rev-vdW-DF2 on r²SCAN+rVV10 geometries gives one CH4 molecule in amorphous hydrogenated silicon carbonitride (a-SiCN:H) containing 21 at.% hydrogen (Si46N32C26H28 model) (most favorable site in one cell, center to nearest glass atom 2.3 Å before insertion, shortest contact after insertion 1.98 Å for H–H) (remark: not checked against measurements; the glass is a bond-switching model; for the intact gas, which may also react with the glass) a solution energy (relative to the free gas, negative if bound) of -0.07 eV.
PBEsol on r²SCAN geometries predicts that interstitial Ga in a-SiCN:H with 21 at.% H (charge 0 e, most stable site in each amorphous cell, cell-averaged) (remark: not checked against measurements; the glass is a bond-switching model; the guest binds to a flaw of the glass in some cells; the glass settled further in some cells) has an E_sol vs. bulk Ga of 0.22 eV and a solution energy relative to an isolated Ga atom of -2.85 eV.
PBEsol on rescaled r²SCAN geometries predicts that interstitial O in WC (P-6m2) (most stable site, O next to 3 W and 6 C, O taken from O2 gas) (remark: not checked against measurements) has a solution energy without ZPE correction of 2.09 eV and a solution energy E_sol with r²SCAN ZPE of 2.18 eV.
r²SCAN on r²SCAN+rVV10 geometries predicts that one He atom in non-crystalline SiO2 (site of lowest insertion energy in one supercell, nearest atom of the unperturbed glass 3.23 Å from its center, tightest contact He–O 3.23 Å) (remark: not checked against measurements; a learned potential made the glass) has a solution energy (relative to the free gas, negative if bound) of 0.00 eV.
DD-PBE0 on r²SCAN geometries predicts that cobalt interstitial in amorphous Al2O3 (total charge +2, EF halfway between the band edges, sample mean over cells with the metal at each cell's lowest-energy site) (remark: not checked against measurements; a learned potential made the glass) has a solution energy relative to an isolated Co atom of -4.00 eV.
PBE0-D3(BJ) on r²SCAN+rVV10 geometries predicts that one CO2 molecule in amorphous carbon-doped silicon oxide (SiCOH) with a methyl/Si molar ratio of two thirds (represented by Si27C18O45H54) (site of lowest insertion energy in one supercell, nearest atom of the unperturbed glass 2.52 Å from its center, tightest contact O–H 2.55 Å) (remark: not checked against measurements; the glass is a bond-switching model) has a solution energy (relative to the free gas, negative if bound) of -0.30 eV.
HSE06 on r²SCAN geometries predicts that bismuth interstitial in amorphous Al2O3 (total charge +2, EF halfway between the band edges, sample mean over cells with the metal at each cell's lowest-energy site) (remark: not checked against measurements; a learned potential made the glass) has a solution energy relative to an isolated Bi atom of 0.66 eV.
PBE0-D3(BJ) on r²SCAN+rVV10 geometries predicts that one N2 molecule in amorphous silicon oxycarbide with 9% C and no H (modelled as Si42C10O64) (at one cell's lowest site, centred 3.26 Å from the nearest atom of the undisturbed glass, closest contact N to O 3.16 Å) (remark: not checked against measurements; the glass is a bond-switching model; for the intact gas, which may also react with the glass) has a solution energy (relative to the free gas, negative if bound) of -0.32 eV.